C10H24Cu2N4O8 in P-1, at 4 GPa by LDA+U (remark: not the ground state) → maximum spin magnetic moment on a single atom 0.606 μ_B